[HSE06 on r2SCAN geometries] amorphous InGaZnO4, O atom (bonded to 3 In and 1 Ga; 2.77 Å from the defect) at an O vacancy holding one H (charge +1; as H on metal; the missing O was bonded to 2 Ga and 1 Zn; nearest metals Ga at 1.9 Å, Zn at 2.4 Å, Ga at 2.9 Å, Ga at 3.0 Å and In at 3.5 Å) (remark: such values missed their lab check; a learned potential made the glass): nuclear quadrupole coupling constant C_Q of ¹⁷O = -2.76 MHz